First-principles data

a (101)-oriented Al₅Pd₄Co surface (P4/mmm) (11.6 Å film) was studied in DFT-HSE06, where its D(E) averaged from about 0.2 eV below to about 0.2 eV above E_F equals 0.305 states/eV per atom, its spin polarisation in the vicinity of the Fermi level equals -0.08 % and its largest atomic spin magnetic moment equals 1.443 μB. Substitutional Sb on the Ir site in Ir₃Ba₂O₉ (I23) (1 in 6) was studied in DFT-HSE06, where its substitution energy E_sub equals -3.1 eV. A neutral P monovacancy in a sheet of ZrP₂O₆F₂ (33-atom cell) was studied in DFT-HSE06, where its theoretical largest gap near E_F equals 2.619 eV, its theoretical E_LUMO − E_HOMO equals 2.619 eV, its total magnetization of the cell equals 1 μB and its largest atomic spin magnetic moment equals 0.399 μB. Sn₃CoFe₂ (Cmmm) was studied in BLYP, where its net spin moment equals 0.4 μ_B/atom. Within DFT-r2SCAN, a (110)-oriented PdV surface (P4/mmm) (9.4 Å film) is found to have a surface energy γ of 2.4 J/m2. Within DFT-PBEsol, a (110)-oriented fluorite NpO₂ surface (9.4 Å film) is found to have a largest atomic spin magnetic moment of 2.615 μB. Within DFT (LDA), a neutral S-on-Se antisite defect in VMoS₃Se (Pmm2) (24-atom cell, from the pure elements) (remark: doubtful: it includes the strain energy of another functional's geometry) is found to have an energy of formation of -0.5 eV. Within DFT-r2SCAN, the (001) surface of Pt4Ag (C2/m) (12.0 Å film) is found to have a mean nearest-neighbor separation of 2.679 Å, an extent of the slab's atomic coordinates along the surface normal of 10.47 Å and a min. internuclear distance of 2.636 Å. Within DFT-r2SCAN, a (010)-oriented BiIn₄ surface (C2/m) (4.7 Å film) is found to have a D(E) averaged from about 0.2 eV below to about 0.2 eV above E_F of 0.346 states/eV per atom. Within DFT-r2SCAN, FeTaTi₂ (P4/mmm) is found to have a D(E) averaged from about 0.4 eV below to about 0.4 eV above E_F of 0.774 states/eV per atom. Within MACE-MPA-0 (machine-learned potential), In substituting for Mg in Mg2C3 (Pnnm) (1 in 16) is found to have a substitution energy E_sub of 2.0 eV. Sn₃SiSeO₇ (C2) was studied in DFT-HSE06, where its directional harmonic mean hole mass ⟨1/m_h*⟩⁻¹ equals 1.486 m_0. Within PET-OMat-S (machine-learned potential), a neutral W monovacancy (next to 5 Mo and 3 W) in Mo₃W₄ (R3m) (28-atom cell, Mo-rich) is found to have an energy of formation of 3.1 eV. Within DFT-r2SCAN, a (112̄0)-oriented Ga₂PdPtZr₂ surface (P6̄m2) (6.7 Å film) is found to have an electron work function of 4.5 eV. Substitutional S on the Se site (next to 1 Bi and 2 Sb) in Bi₃Sb₃Se₂Te₇ (Cm) (1 in 6) was studied in r2SCAN+D3(BJ), where its substitution energy E_sub equals 0.0 eV. a (110)-oriented Al₃Ni₃PtCo surface (P4mm) (8.0 Å film) was studied in r2SCAN+rVV10, where its D(E) averaged from about 0.2 eV below to about 0.2 eV above E_F equals 0.645 states/eV per atom.